DFT results

1. monoclinic ordered Ge₀.₁₂₅Si₀.₈₇₅ in Pm, [010]–[100] shear strain: +3%: PET-OMat-S (machine-learned potential) energy relative to the unstrained cell 2.926 meV/atom, shear stress 1.498 GPa
2. rock-salt ZrN in Fm-3m, +1.5% biaxial strain in the (001) plane: PET-MAD-S 1.6 (machine-learned potential) energy relative to the unstrained cell 8.617 meV/atom, mean in-plane stress, positive in tension 7.264 GPa